When the band of the symmetric N-H stretch of NH2 bonded to Si (one mode per cell) at the reacting site after the step NH3(g) → NH2* + H* (at two bonded surface atoms (bare Si and bare Si)) on Si(110) slab with H atoms on the remaining surface sites (1.3 nm² per periodic cell) is calculated with rev-vdW-DF2 (remark: not checked against measurements; the product may have lower forms), the infrared intensity (per cell, field normal to the surface) is 1.4 km/mol. We ran PBEsol on the band of the O-H stretch of hydrogen-bonded OH bonded to Si (the lower in wavenumber of 2 such; one mode per cell) at the reacting site after the step O-H* + Hf(MeCp)2Me(OMe) → O-Hf(MeCp)2(OMe)* + CH4 on α-cristobalite SiO2(101) surface with 4.9 single silanol groups per nm² (1.6 nm² per periodic cell) (remark: not checked against measurements; the product may have lower forms; rough, from few k-points) and found that its infrared intensity (per cell, summed over both in-plane directions) is 1000 km/mol.